Calculated properties

At the DFT-PBEsol level, GaAl4As3P2 (R3m) shows a bulk modulus of 77 GPa.
At the DFT-PBEsol level, Br$_{2}$CaI$_{2}$Sr (P$\bar{1}$) shows a bulk modulus of 24 GPa.